Within one-shot HSE06 on r²SCAN+rVV10 orbitals and geometries, a free-standing (101)-oriented anatase TiO2 film (I41/amd, 6 cation layers thick) (2×1 cell, bare, doped with 1 Mg for Ti and 1 O vacancy per 39 Å² cell, dopants in the second cation layer) (remark: not checked against measurements) is found to have a solution energy (taking up rock-salt MgO and giving off rutile TiO2) of 1.285 eV per Mg.

a freestanding (-111)-oriented monoclinic ZrO2 (P21/c) thin film with a thickness of 6 cation layers (bare, doped with 1 Mg for Zr and 1 O vacancy per 44 Å² cell, dopants in the outermost cation layer) was studied in LDA on r²SCAN+rVV10 geometries (remark: not checked against measurements), where its solution energy of Mg taking up rock-salt MgO and giving off monoclinic ZrO2 equals 0.350 eV per Mg and its vacuum-level step change ΔΔE_vac (doped minus undoped, dopant side minus opposite side) equals -0.24 eV.

a freestanding (001)-oriented Hf0.5Zr0.5O2 thin film 6 cation layers thick, cut from the ferroelectric orthorhombic Pca2_1 phase (polar axis c, Hf and Zr in alternate planes, 1×2 cell, with 2 × (OH⁻ added on the positive face and H⁺ added on the negative face), doped with 1 Mg for Hf and 1 O vacancy per 53 Å² cell, dopants in the outermost cation layer at the polarization's negative face) was studied in one-shot HSE06 on r²SCAN+rVV10 orbitals and geometries (remark: not checked against measurements; includes a lasting rearrangement of the host), where its solution energy of Mg taking up rock-salt MgO and giving off monoclinic HfO2 equals -0.284 eV per Mg.

a freestanding (001)-oriented monoclinic HfO2 (P21/c) thin film with a thickness of 6 cation layers (2×1 cell, bare, doped with 1 Mg for Hf and 1 O vacancy per 53 Å² cell, dopants in the outermost cation layer) was studied in r²SCAN on r²SCAN+rVV10 geometries (remark: not checked against measurements), where its solution energy of Mg taking up rock-salt MgO and giving off monoclinic HfO2 equals -0.015 eV per Mg and its vacuum-level step change ΔΔE_vac (doped minus undoped, dopant side minus opposite side) equals -0.55 eV.